{"compound": "YbNiC2", "space_group": "Amm2", "method": "r2SCAN", "remark": "4f moments left out", "density of states within about 0.2 eV of the Fermi level [states/eV per atom]": 0.093, "largest spin moment on one atom [μB]": 0.000}